When a sheet of InSiTe3 in P-31m (3 layers) is calculated with r2SCAN+D4, the electron effective mass m* is 0.28 m_0. We ran mBEEF on CaBiSbO$_{4}$ in Cm and found that its electron effective mass m* is 0.71 m_0. We ran DFT (LDA) on Sn3Se2S4 in P-1 (remark: doubtful) and found that its electron effective mass m* is 0.37 m_0. We ran DFT (r2SCAN) on CdHg$_{2}$Zn$_{2}$Se$_{5}$ in Imm2 and found that its electron effective mass m* is 0.05 m_0. We ran SCAN+rVV10 on Tl$_{2}$ZnSnS$_{4}$ in C2 (remark: doubtful) and found that its electron effective mass m* is 0.60 m_0. We ran LDA+U on ZnGa2S2Se2 in P1 and found that its electron effective mass m* is 0.16 m_0. We ran r2SCAN+D3(BJ) on an isolated sheet of gallium(I) chloride in C2/m (3-layer slab) (remark: doubtful) and found that its electron effective mass m* is 0.51 m_0. When Mo$_{5}$S$_{3}$Se$_{7}$ in Cm is calculated with DFT (r2SCAN) (remark: doubtful), the electron effective mass m* is 0.64 m_0.